First-principles data

formula  space group  system  method  remark  result
gaseous Zn2Br4 in the saturated vapor over solid ZnBr2  -  framework structure with I41/acd symmetry and 16 formula units per primitive cell  r2SCAN+rVV10//rev-vdW-DF2  the same calculation in rev-vdW-DF2 missed its lab check on differences between like compounds; melting and decomposition are ignored  mole fraction (at the temperature where the vapor pressure is 1 Torr) 0.024
anatase TiO2  I41/amd  Y on Ti's site next to interstitial H, charge +1, spin 1/2, about Cs symmetry, nucleus: H with 1 O at 0.97 Å, part of the defect, 4.98 Å from the atom with the most spin  DD-PBE0 on HSE06 geometries  a lower, rearranged state exists  isotropic ¹H hyperfine coupling a -0.01 MHz; axial ¹H hyperfine coupling b (A∥ = a + 2b) 0.55 MHz; net spin on the atom (in its Voronoi cell) 0.000 electrons
amorphous SiOₓ with x = 1.75 (modelled as Si40O70)  -  reaction Si-Si + HCl → Si-Cl + H-Si of one molecule with one Si-Si bond, at one 2.29 Å bond picked as typical, with the attacked Si bonded to 3 O and 1 Si, and the leaving Si to 3 O and 1 Si at angles of 108°, 109° and 111° to the bond  transition-state theory on r2SCAN+rVV10  not checked against measurements; the glass is a bond-switching model; other bonds change too; may be several orders of magnitude too high; no tunnelling or back reaction  log10 of the rate constant in s⁻¹ (once the molecule is beside the bond, 25 °C) -23.2; log10 of the rate per bond in s⁻¹ (in equilibrium with the gas at 1 bar, 25 °C) -23.4
Cl/In0.5Ga0.5As(110) with 5.5 Cl atoms nm⁻² adsorbed on the originally clean surface  -  removal of one surface atom as InCl3(g), 1.46 nm^2 surface supercell  r2SCAN+rVV10  not checked against measurements; a rebuilt layer, which a real surface needn't reach; an upper bound; the alloy is an ordered stand-in  removal energy (at the easiest site found, with any ligands taken from the surface) 3.36 eV
cluster of 4 tin atoms on the tungsten (110) surface with half a monolayer of oxygen ordered (2×1) in threefold hollow sites  -  not reacted with the substrate  RPBE  the same calculation in r2SCAN+rVV10 missed its lab check; a larger cell may hold a lower, longer shape; the flat form isn't level  energy of the heaped or upright form less the flat-lying form 0.19 eV
reaction Cu(Me-amd)* → Cu(CH3NC(CH3)NCH2)* + H* on Al-terminated θ-CuAl2(001) precovered with 21.9 Cu per nm²  -  1.46 nm² cell, Me-amd: N,N'-dimethylacetamidinate  rev-vdW-DF2  this method missed its lab check on clean surfaces' barriers; the layer has a lower arrangement that the search missed; the surface itself rearranges; counts from the reactant's rearranged layer; the top may be too high, as its layer is in a higher form than the reactant's; the layer is metastable  energy of the transition state relative to the gas-phase reactant -3.11 eV
copper (Cu)  Fm-3m  solute element Pb at the (111)-oriented free surface, vicinal (332) face without reconstruction, 11.7 Å terraces separated by close-packed B ledges (triangular microfacets), one Pb solute per 7.6 Å of ledge, replacing an outermost-layer Cu atom at the centre of the terrace  PBEsol  -  height above the unrelaxed terrace 0.83 Å; shortest Pb-Cu distance 2.70 Å
the gas-phase ion-pair formation e⁻ + AsH2(SMe) → AsH2⁻ + SMe⁺ (rearranged) + e⁻  -  -  ωB97M-V//ωB97X-D3(BJ)  not checked against measurements  thermochemical threshold energy at 0 K 9.09 eV
Ga7AlAs8  F-43m  P on As's site, an ordered alloy, on the 16e site with 1 Al + 3 Ga neighbours at a mean 2.45 Å, with the pure elements as reservoirs  HSE06  not checked against measurements  formation energy with Fermi level in mid gap -0.13 eV; most stable charge with Fermi level in mid gap 0.00 e; formation energy with Fermi level at valence band top (charge 0) -0.13 eV
product complex of the gas-phase abstraction Mo(PhMe)2 + OH → Mo(cyclo[C(CH2)CHCHCHCHCH])(PhMe) + H2O  -  total electron spin 1/2  PW6B95-D3(BJ)//ωB97X-D3(BJ)  not checked against measurements  enthalpy at 298 K relative to the separated reactants -142.4 kJ/mol
(001)-(2×1) surface of Si, clean away from the reaction site  -  reaction CH3* + H* → CH4(g) (recombinative desorption) at facing atoms of two dimer rows (Ge-CH3 and Ge-H), periodic surface cell, 2.36 nm²  RPBE//r2SCAN+rVV10  r2SCAN+rVV10 missed its lab check on barriers; a bare dimer is flat rather than buckled in some state; a state with two lone dangling bonds may have a lower, spin-polarized form  activation barrier 2.16 eV
intermediate in the aqueous oxidation of the Si-Si bond of SiH(NH2)2-SiH3 (a cluster model of silicon-rich nitride) by peracetic acid  -  3 further explicit waters, etchant at 1 mol/L, multistep oxidation; at this point: adduct  B3LYP-D4/C-PCM  -  Si-Si distance (bond to the leaving group) 2.356 Å; Si-O distance (new bond) 1.851 Å; angle between the new bond and the bond to the leaving group 96 degrees
amorphous oxide with a metal composition of In:Ga:Zn = 2:1:3  -  O atom (bonded to 2 In, 1 Ga and 1 Zn; 3.15 Å from the defect) at an O vacancy (charge +2; the missing O was bonded to 1 In, 1 Ga and 2 Zn; nearest metals Zn at 2.2 Å, Ga at 2.3 Å, Zn at 2.4 Å, In at 2.6 Å and Zn at 3.4 Å)  r2SCAN  not checked against measurements; a learned potential made the glass; without the cell's charged background, about 0.2 eV higher per unit of positive charge; with the core hole its sign may differ  initial-state O 1s binding-energy shift (relative to its element's mean in the defect-free film) 0.56 eV; initial-state O 1s binding-energy shift (relative to the same atom without the defect) 0.23 eV
α-cristobalite SiO2(101) with 4.9 single silanols per nm²  -  gain peak (mostly the bend of OH bonded to Al and Si) in the infrared difference spectrum (after less before, reacting groups only, field normal to the surface, 20 cm-1 line width) of the step O-SiMe3* + AlMe2(OiPr) → O-AlMe(OiPr)* + SiMe4 (earlier: SiMe3(NMe2) binds at O-H and loses NMe2 as HNMe2), 1.6 nm² cell  r2SCAN+rVV10  such values missed their lab check in r2SCAN+rVV10; the product may have lower forms  harmonic wavenumber 1129 cm-1
surface reaction Hf(CH3O)(CH3)_ads → Hf(CH3)_ads + CH3O_ads at the Hf/N-terminated (100) surface of HfN  -  -  RPBE//rev-vdW-DF2  this method puts whole depositions too far uphill  reaction energy (each species adsorbed separately) 0.91 eV
initially adsorbate-free β-Si3N4(0001) surface in a rearranged configuration, carrying adsorbed H at 4.0/nm²  -  removal of one surface atom as NH3(g), 1.50 nm^2 surface supercell  RPBE//r2SCAN+rVV10  not checked against measurements; an upper bound  removal energy (at the easiest site found, with any ligands taken from the surface) 5.60 eV
etch reaction of Ge(OH)3-GeH3 with N(CH3)4⁺/OH⁻ (germanium cluster model, Ge-Ge bond breaking, aqueous)  -  associative route in 1 M pre-associated etchant with 3 extra explicit solvent waters  LC-ωPBE-D3(BJ)/SMD//B3LYP-D4  this method missed its lab check; ωB97M-V's barriers for Ge and SiGe are far above those from measured etch rates  Gibbs energy barrier at 25 °C (largest rise from the reactants or any minimum reached first) 78.1 kJ/mol; log10 of the Eyring rate per bond in s⁻¹ (25 °C, 1 mol/L of preassociated etchant) -0.9
the reaction Ir(MeCp)(cod)* → Ir(cyclo[CCH2CH2CHCHCH2CH2CH])(MeCp)* + H* on Ir(100)  -  cod: 1,5-cyclooctadiene  harmonic transition-state theory on RPBE//rev-vdW-DF2  an adsorbate's ring lies on the surface, and has nearly left its metal  log10 of the backward rate constant in s⁻¹ (300 °C, per site at unit coverages) -10.3
a bilayer of GaSe-type Ga2SSe (Se-Ga-Ga-S from the bottom) on SnS2 in AbC CbbC stacking  -  sites lettered from the bottom, anions in capitals, strained to a common lattice  HSE06-D3(BJ) on r2SCAN+rVV10 geometries  not checked against measurements; sensitive to the layer spacing, which this method didn't relax  energy relative to AbC AccA stacking 107.04 meV per unit cell
free-standing (101) slab of tetragonal (P42/nmc) ZrO2 with 6 cation layers  -  indexed on a 3.6 × 3.6 × 5.2 Å cell, with 2 H2O taken up on each face, doped with 2 Y for Zr and 1 O vacancy per 45 Å² cell, dopants in the outermost cation layer  LDA on r2SCAN+rVV10 geometries  not checked against measurements  solution energy (taking up bixbyite Y2O3 and giving off monoclinic ZrO2) -0.795 eV per Y
clean MgO(100)  -  C atom (in a molecule with no bond to the surface; bonded to 3 H and N; one of 6 alike) of intact adsorbed HfCp(NMe2)3, adsorbed at a surface density of 0.71 × 10¹⁴ per cm²  r2SCAN ΔSCF on r2SCAN+rVV10 geometries  its lab check passed, but had no case like this  core-level C 1s binding energy (from the vacuum level of the adsorbate-free surface, calibrated to one measured line) 290.46 eV
gaseous BCl2(OEt)  -  name: dichloro(ethoxy)borane  binary-encounter-Bethe (BEB) theory on Hartree-Fock orbitals with an ωB97M-V threshold  not checked against measurements  total electron-impact ionization cross section at 12 eV 0.0593 Å²
the reaction HCl* → Cl* + H* on Al-terminated RuAl(100) precovered with 5.6 Cl per nm²  -  1.07 nm² cell  rev-vdW-DF2  not checked against measurements; an adsorbed state may be short-lived; the search may have missed a lower arrangement of the layer  reaction energy (each species adsorbed separately) -1.01 eV
HfOF2 in the amorphous phase  -  reaction HfI* + F* + SiI4(g) → HfI2* + SiFI3(g) at a top Hf atom (originally bonded to 6 F), 1.39 nm^2 surface supercell  HSE06-D3(BJ)//r2SCAN+rVV10  not checked against measurements; a state may be metastable; one site of one small amorphous model  reaction energy of the ligand's uptake -0.20 eV